crystal  symmetry  functional  result
LaNiRhGa₂  P4/nmm  DFT (r2SCAN)  field gradient Vzz (La) -2.64 ×10²¹ V/m²; field gradient's asymmetry (La) 0.00; quadrupole coupling size (La) 13.1 MHz; highest NQR line (La) 2.81 MHz; field gradient Vzz (Ni) -2.06 ×10²¹ V/m²; field gradient's asymmetry (Ni) 0.00
AgCu2NbSe4  P-42m  r²SCAN+rVV10  field gradient Vzz (Nb) 3.97 ×10²¹ V/m²; field gradient's asymmetry (Nb) 0.00; quadrupole coupling size (Nb) 30.8 MHz; highest NQR line (Nb) 5.13 MHz; field gradient Vzz (Se) -6.27 ×10²¹ V/m²; field gradient's asymmetry (Se) 0.07
CaIrAs  I4₁md  DFT (r2SCAN)  field gradient Vzz (Ca) 1.42 ×10²¹ V/m²; field gradient's asymmetry (Ca) 0.82; quadrupole coupling size (Ca) 1.40 MHz; highest NQR line (Ca) 0.278 MHz; field gradient Vzz (As) 5.93 ×10²¹ V/m²; field gradient's asymmetry (As) 0.69
MgSbSe₂Br  C2/m  r²SCAN+rVV10  field gradient Vzz (Sb) -19.0 ×10²¹ V/m²; field gradient's asymmetry (Sb) 0.04; quadrupole coupling size (Sb) 250 MHz; highest NQR line (Sb) 75.0 MHz; field gradient Vzz (Br) -10.3 ×10²¹ V/m²; field gradient's asymmetry (Br) 0.49
CaPbBr₄  C2/m  r²SCAN+rVV10  field gradient Vzz (Ca) 0.73 ×10²¹ V/m²; field gradient's asymmetry (Ca) 0.11; quadrupole coupling size (Ca) 0.723 MHz; highest NQR line (Ca) 0.155 MHz; field gradient Vzz (Pb) 6.68 ×10²¹ V/m²; field gradient's asymmetry (Pb) 0.27
Na₂DyBiSe₄  P2/m  r²SCAN+rVV10  field gradient Vzz (Bi) 4.07 ×10²¹ V/m²; field gradient's asymmetry (Bi) 0.19; quadrupole coupling size (Bi) 41.6 MHz; highest NQR line (Bi) 6.91 MHz
CsSi  I4₁/acd  DFT (r2SCAN)  field gradient Vzz (Si) -1.15 ×10²¹ V/m²; field gradient's asymmetry (Si) 0.72
Sr₃ScV₂O₉  P3̄m1  r²SCAN+U  field gradient Vzz (Sc) -0.58 ×10²¹ V/m²; field gradient's asymmetry (Sc) 0.15; quadrupole coupling size (Sc) 3.09 MHz; highest NQR line (Sc) 0.661 MHz; field gradient Vzz (V) -1.69 ×10²¹ V/m²; field gradient's asymmetry (V) 0.22